{"formula": "rhombohedral Ga5BN6", "sg": "R3", "xc": "r²SCAN", "density [g/cc]": 5.930, "mean nearest-neighbour distance [angstrom]": 1.790, "unit-cell edge length a [angstrom]": 5.343, "c lattice constant [angstrom]": 15.07, "avg. NN distance at the B site (4 neighbors) [angstrom]": 1.646}
{"formula": "rhombohedral Bi3SbTe6", "sg": "R3m", "xc": "PBE0", "calculated minimum direct band gap [eV]": 0.837}
{"formula": "AgCu2NiF7", "sg": "P-1", "xc": "PBE+U", "E_form [eV atom⁻¹]": -1.86}
{"formula": "cubic NbC", "case": "(001) plane strained biaxially by -1.6%", "xc": "PET-OMat-S (machine-learned potential)", "remark": "without LO-TO splitting", "highest optical phonon frequency at Γ [cm-1]": 534, "experiment": "unstrained NbC (Fm-3m): zone-centre TO phonon 17 THz, or 567 cm⁻¹ (zone-centre optical mode, TO and LO not distinguished)"}
{"formula": "SrYGaO4", "sg": "I4mm", "xc": "HSE06@PBE", "calculated minimum direct band gap [eV]": 5.700}
{"formula": "tetragonal CdZr2P2", "sg": "P4mm", "case": "pressure: 10 GPa", "xc": "GGA-PBEsol", "unit-cell edge length a [angstrom]": 4.285, "c lattice constant [angstrom]": 5.816, "density [g/cc]": 5.548, "mean nearest-neighbour distance [angstrom]": 2.482, "avg. NN distance at the Zr site (4 neighbors) [angstrom]": 2.564}
{"formula": "monoclinic AlYLa2O6", "sg": "C2/m", "case": "in the unit cell of La2ScAlO6", "xc": "mBJ", "remark": "doubtful", "electron effective mass [m₀]": 5.23}
{"formula": "ZrTiSiGe", "sg": "Pmm2", "xc": "SevenNet-0 (machine-learned potential)", "volume [Å^3/atom]": 17.1}